{"formula": "LaRuPd2Ga4 intermetallic", "sg": "R-3m", "xc": "r2SCAN", "resistivity times mean free path along worst axis [×10⁻¹⁶ Ω m²]": 48.7}